Calculated properties

| Formula | Symmetry | Theory | G-modulus [GPa] | Elastic modulus (E) [GPa] |
|---|---|---|---|---|
| TlCa2Mo2ReO12 | #15 | r2SCAN | 23 | 60 |
| Tm6ZnSb2 | P-62m | r2SCAN | 39 | 97 |
| Cd2SiTe4 | #82 | r²SCAN+rVV10 | 17 | 43 |
| SrRuO4 | #141 | r2SCAN | 18 | 50 |